First-principles data

Crystal	System	Functional	Remark	Result
amorphous SiO2 with 4.1 OH per 100 Å² of surface	inhibitor layer of methanesulfonic acid (bound by MeSO3H + OH* → CH3SO3* + H2O), slab cell with a surface area of 1.45 nm²	ωB97M-V//r2SCAN+rVV10	r2SCAN+rVV10 missed its lab check on layers' densities and losses; one patch of a glass that a learned potential made; the slab has a lower form	reaction energy per molecule for raising the grafting density from 0 to 0.7 nm⁻² -0.50 eV; reaction energy per molecule for raising the grafting density from 0.7 to 1.4 nm⁻² -0.28 eV; reaction energy per molecule for raising the grafting density from 1.4 to 2.1 nm⁻² -0.23 eV; reaction energy per molecule for raising the grafting density from 2.1 to 2.8 nm⁻² -0.11 eV; reaction energy per molecule for raising the grafting density from 2.8 to 3.4 nm⁻² -0.20 eV; reaction energy per molecule for raising the grafting density from 3.4 to 4.1 nm⁻² 0.64 eV
amorphous In-Ga-Zn oxide (In:Ga:Zn = 1:1:4)	O atom (bonded to 1 In, 1 Ga and 1 Zn; 3.84 Å from the defect) at interstitial H (charge +1; as a hydroxyl; nearest metals Ga at 2.4 Å, Zn at 2.6 Å, In at 2.6 Å, Ga at 3.1 Å and Ga at 3.5 Å)	HSE06 on r2SCAN geometries	such values missed their lab check; a learned potential made the glass	¹⁷O quadrupole coupling constant (C_Q) 5.48 MHz